Within PBEsol+DMFT at 600 K with a fixed double counting, paramagnetic, V₉InSn₂ (No. 165) (double counting: fixed, bands: pbesol, kelvin: 600) is found to have a paramagnetic DMFT band gap of 0.0 eV, a DMFT mass enhancement of 1.53, a Sommerfeld coefficient γ per formula unit from DMFT of 84.5 mJ/(mol K²), a largest screened local moment along one axis from paramagnetic DMFT of 0.58 μ_B and a largest equal-time local moment along one axis in DMFT of 2.03 μ_B.
Ti₂Mn₃Ge (No. 194) (double counting: fixed, bands: pbesol, kelvin: 600) was studied in PBEsol+DMFT at 600 K with a fixed double counting, paramagnetic, where its paramagnetic DMFT band gap equals 0.0 eV, its DMFT mass enhancement equals 2.20, its Sommerfeld coefficient γ per formula unit from DMFT equals 34.6 mJ/(mol K²), its largest screened local moment along one axis from paramagnetic DMFT equals 1.08 μ_B and its largest equal-time local moment along one axis in DMFT equals 2.31 μ_B.
Li₂VMo₃N₆ (No. 193) (double counting: following, bands: r2scan, kelvin: 300) was studied in r²SCAN+DMFT at 300 K, paramagnetic, where its paramagnetic DMFT band gap equals 0.0 eV, its largest screened local moment along one axis from paramagnetic DMFT equals 0.73 μ_B and its largest equal-time local moment along one axis in DMFT equals 1.72 μ_B.
ZrMnFe (No. 38) (double counting: fixed, kelvin: 600) was studied in PBEsol+DMFT at 600 K with a fixed double counting, paramagnetic, where its paramagnetic DMFT band gap equals 0.0 eV, its DMFT mass enhancement equals 2.60, its Sommerfeld coefficient γ per formula unit from DMFT equals 43.1 mJ/(mol K²), its long-lived local magnetic moment (DMFT) equals 1.90 μ_B and its equal-time local moment from DMFT equals 2.71 μ_B.
Within r²SCAN+DMFT at 600 K with a fixed double counting, paramagnetic, MnFeAl (No. 107) (double counting: fixed, kelvin: 600) is found to have a paramagnetic DMFT band gap of 0.0 eV and a largest equal-time local moment along one axis in DMFT of 2.97 μ_B.
Within r²SCAN+DMFT at 600 K with a fixed double counting, paramagnetic, FeNi₃Ge₄ (No. 6) (double counting: fixed, bands: r2scan, kelvin: 600) is found to have a paramagnetic DMFT band gap of 0.0 eV, a largest screened local moment along one axis from paramagnetic DMFT of 0.76 μ_B and a largest equal-time local moment along one axis in DMFT of 1.84 μ_B.
Within r²SCAN+DMFT at 600 K with a fixed double counting, paramagnetic, Cr6CN3 (R3) (double counting: fixed, bands: r2scan, kelvin: 600) is found to have a paramagnetic DMFT band gap of 0.0 eV, a largest screened local moment along one axis from paramagnetic DMFT of 0.55 μ_B and a largest equal-time local moment along one axis in DMFT of 2.06 μ_B.
Within r²SCAN+DMFT at 600 K with a fixed double counting, paramagnetic, Ca₂Fe₃IrSi₄ (No. 1) (double counting: fixed, bands: r2scan, kelvin: 600) is found to have a paramagnetic DMFT band gap of 0.0 eV, a largest screened local moment along one axis from paramagnetic DMFT of 0.89 μ_B and a largest equal-time local moment along one axis in DMFT of 1.89 μ_B.
Within PBEsol+DMFT at 600 K with a fixed double counting, paramagnetic, MnNi₄Al₆ (No. 71) (double counting: fixed, bands: pbesol, kelvin: 600) is found to have a paramagnetic DMFT band gap of 0.0 eV, a largest screened local moment along one axis from paramagnetic DMFT of 1.66 μ_B and a largest equal-time local moment along one axis in DMFT of 2.37 μ_B.
Within r²SCAN+DMFT at 600 K with a fixed double counting, paramagnetic, Co₂CuAl₃ (No. 164) (double counting: fixed, bands: r2scan, kelvin: 600) is found to have a paramagnetic DMFT band gap of 0.0 eV, a DMFT mass enhancement of 1.38, a Sommerfeld coefficient γ per formula unit from DMFT of 12.9 mJ/(mol K²), a largest screened local moment along one axis from paramagnetic DMFT of 0.24 μ_B and a largest equal-time local moment along one axis in DMFT of 1.29 μ_B.
TiFeCoGe (No. 216) (double counting: fixed, bands: pbesol, kelvin: 600) was studied in PBEsol+DMFT at 600 K with a fixed double counting, paramagnetic, where its paramagnetic DMFT band gap equals 0.0 eV, its DMFT mass enhancement equals 1.96, its Sommerfeld coefficient γ per formula unit from DMFT equals 29.0 mJ/(mol K²), its largest screened local moment along one axis from paramagnetic DMFT equals 0.65 μ_B and its largest equal-time local moment along one axis in DMFT equals 1.76 μ_B.
Co₁₃Ir₄B₂ (No. 65) (double counting: fixed, bands: pbesol, kelvin: 600) was studied in PBEsol+DMFT at 600 K with a fixed double counting, paramagnetic, where its paramagnetic DMFT band gap equals 0.0 eV, its DMFT mass enhancement equals 3.40, its Sommerfeld coefficient γ per formula unit from DMFT equals 556.2 mJ/(mol K²), its largest screened local moment along one axis from paramagnetic DMFT equals 1.31 μ_B and its largest equal-time local moment along one axis in DMFT equals 1.80 μ_B.
Within PBEsol+DMFT at 600 K with a fixed double counting, paramagnetic, Ti₂VGa (No. 216) is found to have a paramagnetic DMFT band gap of 0.0 eV, a DMFT mass enhancement of 1.64, a Sommerfeld coefficient γ per formula unit from DMFT of 33.2 mJ/(mol K²), a largest equal-time local moment along one axis in DMFT of 2.19 μ_B and a largest screened local moment along one axis from paramagnetic DMFT of 0.94 μ_B.
CoNi₂Zn (No. 225) (double counting: fixed, bands: r2scan, kelvin: 600) was studied in r²SCAN+DMFT at 600 K with a fixed double counting, paramagnetic, where its paramagnetic DMFT band gap equals 0.0 eV, its largest screened local moment along one axis from paramagnetic DMFT equals 1.36 μ_B and its largest equal-time local moment along one axis in DMFT equals 1.72 μ_B.
Within PBEsol+DMFT at 600 K with a fixed double counting, paramagnetic, TaMoMn₄Al₂ (No. 123) (double counting: fixed, bands: pbesol, kelvin: 600) is found to have a paramagnetic DMFT band gap of 0.0 eV, a DMFT mass enhancement of 1.74, a Sommerfeld coefficient γ per formula unit from DMFT of 45.1 mJ/(mol K²), a largest screened local moment along one axis from paramagnetic DMFT of 0.70 μ_B and a largest equal-time local moment along one axis in DMFT of 2.02 μ_B.
Within r²SCAN+DMFT at 600 K with U = 7 eV and a fixed double counting, paramagnetic, Li₆Ni₂CuN₃ (No. 148) (u: 7.0, double counting: fixed, bands: r2scan, kelvin: 600) is found to have a paramagnetic DMFT band gap of 0.0 eV, a largest screened local moment along one axis from paramagnetic DMFT of 0.39 μ_B and a largest equal-time local moment along one axis in DMFT of 1.07 μ_B.
MnCo₃Ga₄ (No. 139) (double counting: fixed, bands: pbesol, kelvin: 600) was studied in PBEsol+DMFT at 600 K with a fixed double counting, paramagnetic, where its paramagnetic DMFT band gap equals 0.0 eV, its DMFT mass enhancement equals 2.24, its Sommerfeld coefficient γ per formula unit from DMFT equals 44.4 mJ/(mol K²), its long-lived local magnetic moment (DMFT) equals 1.50 μ_B and its equal-time local moment from DMFT equals 2.39 μ_B.
FePd₂ZnP (No. 129) (double counting: fixed, bands: pbesol, kelvin: 600) was studied in PBEsol+DMFT at 600 K with a fixed double counting, paramagnetic, where its paramagnetic DMFT band gap equals 0.0 eV, its DMFT mass enhancement equals 1.59, its Sommerfeld coefficient γ per formula unit from DMFT equals 8.8 mJ/(mol K²), its largest screened local moment along one axis from paramagnetic DMFT equals 0.67 μ_B and its largest equal-time local moment along one axis in DMFT equals 1.90 μ_B.
Hf3MnRuAlO (F-43m) (double counting: fixed, bands: pbesol, kelvin: 600) was studied in PBEsol+DMFT at 600 K with a fixed double counting, paramagnetic, where its paramagnetic DMFT band gap equals 0.0 eV, its DMFT mass enhancement equals 2.18, its Sommerfeld coefficient γ per formula unit from DMFT equals 36.1 mJ/(mol K²), its long-lived local magnetic moment (DMFT) equals 1.79 μ_B and its equal-time local moment from DMFT equals 2.64 μ_B.
copper cobaltite (CuCo₂O₄) (No. 141) (double counting: following, kelvin: 600) was studied in r²SCAN+DMFT at 600 K, paramagnetic, where its paramagnetic DMFT band gap equals 2.2 eV, its largest screened local moment along one axis from paramagnetic DMFT equals 0.90 μ_B and its largest equal-time local moment along one axis in DMFT equals 0.97 μ_B. Measurements on CuCo2O4 (spinel, Fd-3m) find an optical gap of 1.38 eV (powder, direct transition, 32 nm crystallites, diffuse reflectance).
Within r²SCAN+DMFT at 600 K with a fixed double counting, paramagnetic, MoMnC (Fdd2) (double counting: fixed, bands: r2scan, kelvin: 600) is found to have a paramagnetic DMFT band gap of 0.0 eV, a largest screened local moment along one axis from paramagnetic DMFT of 0.97 μ_B and a largest equal-time local moment along one axis in DMFT of 2.21 μ_B.
Within PBEsol+DMFT at 600 K with a fixed double counting, paramagnetic, Na2CoSn5 (C2) (double counting: fixed, bands: pbesol, kelvin: 600) is found to have a paramagnetic DMFT band gap of 0.0 eV, a DMFT mass enhancement of 1.32, a Sommerfeld coefficient γ per formula unit from DMFT of 11.7 mJ/(mol K²), a largest screened local moment along one axis from paramagnetic DMFT of 0.42 μ_B and a largest equal-time local moment along one axis in DMFT of 1.42 μ_B.
Ca₂CoSn₅ (No. 122) (double counting: fixed, bands: pbesol, kelvin: 600) was studied in PBEsol+DMFT at 600 K with a fixed double counting, paramagnetic, where its paramagnetic DMFT band gap equals 0.0 eV, its DMFT mass enhancement equals 1.13, its Sommerfeld coefficient γ per formula unit from DMFT equals 7.2 mJ/(mol K²), its largest screened local moment along one axis from paramagnetic DMFT equals 0.12 μ_B and its largest equal-time local moment along one axis in DMFT equals 1.35 μ_B.
Ti12MnAl3 (P-6m2) (j: 0.55, double counting: fixed, bands: pbesol, kelvin: 600) was studied in PBEsol+DMFT at 600 K with J = 0.55 eV and a fixed double counting, paramagnetic, where its paramagnetic DMFT band gap equals 0.0 eV, its DMFT mass enhancement equals 1.42, its Sommerfeld coefficient γ per formula unit from DMFT equals 67.1 mJ/(mol K²), its largest screened local moment along one axis from paramagnetic DMFT equals 1.43 μ_B and its largest equal-time local moment along one axis in DMFT equals 2.43 μ_B.